Computed values

* tetragonal AlBa2OSr in P4/mmm: r²SCAN+rVV10 ε2 at 0.5 eV excluding the intraband (Drude) term 18, ε2 at 0.75 eV excluding the intraband (Drude) term 19, ε2 at 1 eV excluding the intraband (Drude) term 17, ε2 at 1.25 eV excluding the intraband (Drude) term 14, ε2 at 1.5 eV excluding the intraband (Drude) term 13, ε2 at 2 eV excluding the intraband (Drude) term 9.7
* monoclinic AsRh2Te3Y6 in C2/m: r²SCAN+rVV10 ε2 at 3 eV excluding the intraband (Drude) term 11, ε2 at 5 eV excluding the intraband (Drude) term 11
* rhombohedral CrMn3W2 in R-3m: r²SCAN ε2 at 0.5 eV excluding the intraband (Drude) term 64, ε2 at 0.75 eV excluding the intraband (Drude) term 47, ε2 at 1 eV excluding the intraband (Drude) term 39, ε2 at 1.25 eV excluding the intraband (Drude) term 34, ε2 at 1.5 eV excluding the intraband (Drude) term 33, ε2 at 2 eV excluding the intraband (Drude) term 34
* orthorhombic CuPSbSr2 in Cmc2_1: r²SCAN+rVV10 ε2 at 0.5 eV excluding the intraband (Drude) term 17, ε2 at 0.75 eV excluding the intraband (Drude) term 4.9, ε2 at 1 eV excluding the intraband (Drude) term 3.5, ε2 at 1.25 eV excluding the intraband (Drude) term 3.6, ε2 at 1.5 eV excluding the intraband (Drude) term 7.0, ε2 at 2 eV excluding the intraband (Drude) term 5.1
* rhombohedral Mo9Rb2S11 in R-3c: r²SCAN ε2 at 3 eV excluding the intraband (Drude) term 11, ε2 at 5 eV excluding the intraband (Drude) term 8.4
* Sc4SbN3 in P63/mmc: r²SCAN ε2 at 0.5 eV excluding the intraband (Drude) term 36, ε2 at 0.75 eV excluding the intraband (Drude) term 36, ε2 at 1 eV excluding the intraband (Drude) term 36, ε2 at 1.25 eV excluding the intraband (Drude) term 23, ε2 at 1.5 eV excluding the intraband (Drude) term 14, ε2 at 2 eV excluding the intraband (Drude) term 4.7
* monoclinic Ru6SnTa5 in P2/m: r²SCAN ε2 at 3 eV excluding the intraband (Drude) term 28, ε2 at 5 eV excluding the intraband (Drude) term 15
* BaAgZn in P63/mmc: r²SCAN ε2 at 0.5 eV excluding the intraband (Drude) term 36, ε2 at 0.75 eV excluding the intraband (Drude) term 38, ε2 at 1 eV excluding the intraband (Drude) term 38, ε2 at 1.25 eV excluding the intraband (Drude) term 20, ε2 at 1.5 eV excluding the intraband (Drude) term 14, ε2 at 2 eV excluding the intraband (Drude) term 9.0
* rhombohedral AgCuPd2Sc4 in R-3m: r²SCAN ε2 at 3 eV excluding the intraband (Drude) term 6.9, ε2 at 5 eV excluding the intraband (Drude) term 9.6
* tetragonal Ag2BeSnTe4 in I-42m: r²SCAN+rVV10 ε2 at 0.5 eV excluding the intraband (Drude) term 4.7, ε2 at 0.75 eV excluding the intraband (Drude) term 5.9, ε2 at 1 eV excluding the intraband (Drude) term 3.2, ε2 at 1.25 eV excluding the intraband (Drude) term 2.8, ε2 at 1.5 eV excluding the intraband (Drude) term 3.5, ε2 at 2 eV excluding the intraband (Drude) term 3.1
* rhombohedral CuGa4Pd3 in R3: r²SCAN ε2 at 0.5 eV excluding the intraband (Drude) term 20, ε2 at 0.75 eV excluding the intraband (Drude) term 24, ε2 at 1 eV excluding the intraband (Drude) term 26, ε2 at 1.25 eV excluding the intraband (Drude) term 25, ε2 at 1.5 eV excluding the intraband (Drude) term 27, ε2 at 2 eV excluding the intraband (Drude) term 32
* GaSnS3 in P21: r²SCAN+rVV10 ε2 at 3 eV excluding the intraband (Drude) term 5.8, ε2 at 5 eV excluding the intraband (Drude) term 9.1
* Y4PTe3 in Cmmm: r²SCAN+rVV10 ε2 at 0.5 eV excluding the intraband (Drude) term 37, ε2 at 0.75 eV excluding the intraband (Drude) term 12, ε2 at 1 eV excluding the intraband (Drude) term 14, ε2 at 1.25 eV excluding the intraband (Drude) term 14, ε2 at 1.5 eV excluding the intraband (Drude) term 8.3, ε2 at 2 eV excluding the intraband (Drude) term 4.6
* tetragonal Ca2LaPtSr in P4/mmm: r²SCAN ε2 at 0.5 eV excluding the intraband (Drude) term 51, ε2 at 0.75 eV excluding the intraband (Drude) term 33, ε2 at 1 eV excluding the intraband (Drude) term 23, ε2 at 1.25 eV excluding the intraband (Drude) term 21, ε2 at 1.5 eV excluding the intraband (Drude) term 18, ε2 at 2 eV excluding the intraband (Drude) term 9.8
* ZrNbCu in P4/nmm: r²SCAN ε2 at 3 eV excluding the intraband (Drude) term 20, ε2 at 5 eV excluding the intraband (Drude) term 12
* monoclinic Te4YZr in P2/m: r²SCAN+rVV10 ε2 at 3 eV excluding the intraband (Drude) term 5.2, ε2 at 5 eV excluding the intraband (Drude) term 7.6
* Ti2Mn in I4/mmm: r²SCAN ε2 at 3 eV excluding the intraband (Drude) term 25, ε2 at 5 eV excluding the intraband (Drude) term 9.4
* tetragonal Cu4SrZn4 in I4/m: r²SCAN ε2 at 3 eV excluding the intraband (Drude) term 5.4, ε2 at 5 eV excluding the intraband (Drude) term 4.7
* orthorhombic AlNiV in Cmcm: r²SCAN ε2 at 0.5 eV excluding the intraband (Drude) term 62, ε2 at 0.75 eV excluding the intraband (Drude) term 44, ε2 at 1 eV excluding the intraband (Drude) term 39, ε2 at 1.25 eV excluding the intraband (Drude) term 31, ε2 at 1.5 eV excluding the intraband (Drude) term 23, ε2 at 2 eV excluding the intraband (Drude) term 22
* tetragonal Ga3Ir4TaY2 in P-4m2: r²SCAN ε2 at 3 eV excluding the intraband (Drude) term 12, ε2 at 5 eV excluding the intraband (Drude) term 9.1
* tetragonal Fe9Ge2Zn in I4/mmm: r²SCAN ε2 at 3 eV excluding the intraband (Drude) term 15, ε2 at 5 eV excluding the intraband (Drude) term 7.3
* LaZnAl in Ima2: r²SCAN ε2 at 3 eV excluding the intraband (Drude) term 13, ε2 at 5 eV excluding the intraband (Drude) term 7.2
* KThCu2P2 in P-3m1: r²SCAN ε2 at 0.5 eV excluding the intraband (Drude) term 0.00, ε2 at 0.75 eV excluding the intraband (Drude) term 0.41, ε2 at 1 eV excluding the intraband (Drude) term 4.5, ε2 at 1.25 eV excluding the intraband (Drude) term 5.4, ε2 at 1.5 eV excluding the intraband (Drude) term 11, ε2 at 2 eV excluding the intraband (Drude) term 8.1
* orthorhombic NiPt in Cmcm: r²SCAN ε2 at 3 eV excluding the intraband (Drude) term 14, ε2 at 5 eV excluding the intraband (Drude) term 4.9